Simulation summary

- 4H-SiC, diffusion of interstitial Ar, path: the lowest for long-range travel within one plane, charge 0: r2SCAN meta-GGA (remark: it may have changed its form; not checked against measurements) migration barrier at +2% biaxial strain in the (001) plane 2.055 eV